Crystal, Symmetry, Case, Theory, Result
Al2Ti3S6Cl6, P-31m, -, "an independent-particle absorption spectrum (r2SCAN+D4, shifted to HSE06's gap)", ion-clamped dielectric constant within the independent-particle approximation (IPA) 7.93; long-wavelength birefringence in the independent-particle approximation 0.776; independent-particle refractive index in the long-wavelength limit 2.82; calculated offset of the absorption edge above Eg 0.38 eV
Br2F2Pt, "Cmmm, No. 65", -, r2SCAN+rVV10 with independent particles and HSE06's gap, ion-clamped dielectric constant within the independent-particle approximation (IPA) 5.81; polarization anisotropy of the absorption onset 0.40 eV; theoretical maximum solar cell efficiency for a film 500 nm thick 12.1 %; linear absorption coefficient at a wavelength of 589 nm 0.63 per μm
In3SnPSe3, P3m1, -, "an independent-particle absorption spectrum (r2SCAN, shifted to HSE06's gap)", ion-clamped dielectric constant within the independent-particle approximation (IPA) 9.18; calculated offset of the absorption edge above Eg 0.09 eV
ordered GeTe0.5Se0.5, "Cm, No. 8", "gap: HSE06, wavelength: 589, thickness: 100", r2SCAN with independent particles and HSE06's gap, ion-clamped dielectric constant within the independent-particle approximation (IPA) 26.55
CuNaS, "Pnma, No. 62", -, r2SCAN+rVV10 with independent particles and HSE06's gap, ion-clamped dielectric constant within the independent-particle approximation (IPA) 4.51; polarization anisotropy of the absorption onset 1.24 eV; theoretical maximum solar cell efficiency for a film 500 nm thick 6.4 %; linear absorption coefficient at a wavelength of 589 nm 0.00 per μm
As4Cd3Li2Si, "I-42m, No. 121", -, r2SCAN with independent particles and r2SCAN's gap, ion-clamped dielectric constant within the independent-particle approximation (IPA) 13.13; polarization anisotropy of the absorption onset 0.21 eV
As2Li4Sr, "R-3m, No. 166", -, r2SCAN+rVV10 with independent particles and r2SCAN+rVV10's gap, ion-clamped dielectric constant within the independent-particle approximation (IPA) 7.58; polarization anisotropy of the absorption onset 0.14 eV
indium oxide fluoride (InOF), "Pmn21, No. 31", -, r2SCAN+rVV10 with independent particles and HSE06's gap, ion-clamped dielectric constant within the independent-particle approximation (IPA) 3.14; constringence 22.3; polarization anisotropy of the absorption onset 0.75 eV; theoretical maximum solar cell efficiency for a film 500 nm thick 3.1 %; linear absorption coefficient at a wavelength of 589 nm 0.00 per μm
F3InMg, "Pm-3m, No. 221", -, r2SCAN with independent particles and HSE06's gap, ion-clamped dielectric constant within the independent-particle approximation (IPA) 3.53; constringence 16.2; polarization anisotropy of the absorption onset 0.00 eV; linear absorption coefficient at a wavelength of 589 nm 0.00 per μm
K4SeS, R-3m, -, r2SCAN with independent particles and HSE06's gap, ion-clamped dielectric constant within the independent-particle approximation (IPA) 3.16; constringence 12.0; polarization anisotropy of the absorption onset 0.09 eV; theoretical maximum solar cell efficiency for a film 500 nm thick 2.6 %; linear absorption coefficient at a wavelength of 589 nm 0.00 per μm
Ga2InSe3, "Cm, No. 8", -, r2SCAN+rVV10 with independent particles and HSE06's gap, ion-clamped dielectric constant within the independent-particle approximation (IPA) 7.35; polarization anisotropy of the absorption onset 1.23 eV; theoretical maximum solar cell efficiency for a film 500 nm thick 23.6 %; linear absorption coefficient at a wavelength of 589 nm 1.58 per μm
Cs2Te3, "Cmc21, No. 36", -, r2SCAN+rVV10 with independent particles and HSE06's gap, ion-clamped dielectric constant within the independent-particle approximation (IPA) 7.51; polarization anisotropy of the absorption onset 0.38 eV; theoretical maximum solar cell efficiency for a film 500 nm thick 29.3 %; linear absorption coefficient at a wavelength of 589 nm 22.84 per μm
AcBrSe, "P21/c, No. 14", -, r2SCAN with independent particles and HSE06's gap, ion-clamped dielectric constant within the independent-particle approximation (IPA) 4.50; constringence 17.9; polarization anisotropy of the absorption onset 0.60 eV; linear absorption coefficient at a wavelength of 589 nm 0.00 per μm
AuI3K, "C2/m, No. 12", -, r2SCAN+rVV10 with independent particles and HSE06's gap, ion-clamped dielectric constant within the independent-particle approximation (IPA) 8.13; polarization anisotropy of the absorption onset 0.42 eV
Sn2P2S6, R-3, -, r2SCAN+rVV10 with independent particles and r2SCAN+rVV10's gap, ion-clamped dielectric constant within the independent-particle approximation (IPA) 8.62; polarization anisotropy of the absorption onset 0.10 eV
GeHKSi, "P3m1, No. 156", -, r2SCAN with independent particles and r2SCAN's gap, ion-clamped dielectric constant within the independent-particle approximation (IPA) 8.27; polarization anisotropy of the absorption onset 0.38 eV
BF4SbZn2, "P212121, No. 19", -, r2SCAN+rVV10 with independent particles and HSE06's gap, ion-clamped dielectric constant within the independent-particle approximation (IPA) 4.18; constringence 11.5; polarization anisotropy of the absorption onset 0.07 eV; linear absorption coefficient at a wavelength of 589 nm 0.00 per μm
KAgO2, Cmcm, -, "an independent-particle absorption spectrum (r2SCAN, shifted to HSE06's gap)", ion-clamped dielectric constant within the independent-particle approximation (IPA) 4.02; long-wavelength birefringence in the independent-particle approximation 0.695; independent-particle refractive index in the long-wavelength limit 2.00; constringence 11.2; calculated offset of the absorption edge above Eg 0.62 eV
double perovskite Ba2CaMoO6, -, -, r2SCAN+rVV10 with independent particles and HSE06's gap, ion-clamped dielectric constant within the independent-particle approximation (IPA) 4.61; constringence 18.9; polarization anisotropy of the absorption onset 0.00 eV; theoretical maximum solar cell efficiency for a film 500 nm thick 0.3 %; linear absorption coefficient at a wavelength of 589 nm 0.00 per μm
BaGe(AsO4)2, C2/m, -, r2SCAN with independent particles and HSE06's gap, ion-clamped dielectric constant within the independent-particle approximation (IPA) 3.05; constringence 52.7; polarization anisotropy of the absorption onset 1.00 eV; linear absorption coefficient at a wavelength of 589 nm 0.00 per μm
cubic perovskite CsCaF3, Pm-3m, "gap: G0W0, wavelength: 157, thickness: 500", r2SCAN with independent particles and G0W0's gap, ion-clamped dielectric constant within the independent-particle approximation (IPA) 2.12
AgCl6Cs2Sc, "Fm-3m, No. 225", -, r2SCAN+rVV10 with independent particles and HSE06's gap, ion-clamped dielectric constant within the independent-particle approximation (IPA) 3.21; constringence 34.3; polarization anisotropy of the absorption onset 0.00 eV; linear absorption coefficient at a wavelength of 589 nm 0.00 per μm
W2Sb3O9(BO3), P1, -, r2SCAN with independent particles and HSE06's gap, ion-clamped dielectric constant within the independent-particle approximation (IPA) 4.33; constringence 19.0; polarization anisotropy of the absorption onset 0.14 eV; theoretical maximum solar cell efficiency for a film 500 nm thick 0.4 %; linear absorption coefficient at a wavelength of 589 nm 0.00 per μm
Cs2SeI6, Fm-3m, -, r2SCAN+rVV10 with independent particles and r2SCAN+rVV10's gap, ion-clamped dielectric constant within the independent-particle approximation (IPA) 8.36; polarization anisotropy of the absorption onset 0.00 eV